Computed values

## Zn2B2SiO7 (space group P-421m)
SCAN results
remark: doubtful
hole effective mass (harmonic mean over directions): 8.548 m₀

## In3S4 (space group P-43m)
revTPSS results
remark: doubtful: it includes the strain energy of another functional's geometry
relative energy E_rel (reference: Fd-3m structure): 83.25 meV per atom

## CuIrS4 (space group Cmmm)
vdW-DF results
electronic DOS in a window of about ±0.2 eV centered on the Fermi energy: 1.146 states/eV per atom

## TlAgPdZr (space group F-43m)
SevenNet-0 (machine-learned potential) results
atomic volume: 19.4 Å³/atom

## Ni5Co (space group C2/m)
r2SCAN+SOC results
electronic DOS in a window of about ±0.2 eV centered on the Fermi energy: 0.982 states/eV per atom
highest spin moment of any atom: 1.927 Bohr magnetons
magnitude of the largest atomic orbital magnetic moment: 0.078 Bohr magnetons

## MnMg7O8 (space group P4/mmm)
TASK results
highest spin moment of any atom: 4.576 Bohr magnetons
median of the optical transition energies: 13.89 eV

## NbCo3NiAg (space group R3m), at 4 GPa
r2SCAN results
electronic DOS in a window of about ±0.2 eV centered on the Fermi energy: 0.789 states/eV per atom
near-EF spin polarization: -31.91 %
highest spin moment of any atom: 1.618 Bohr magnetons

## Ti6Ge2Ta (space group P-62m)
PET-MAD-S 1.6 (machine-learned potential) results
enthalpy of formation: -0.35 eV atom⁻¹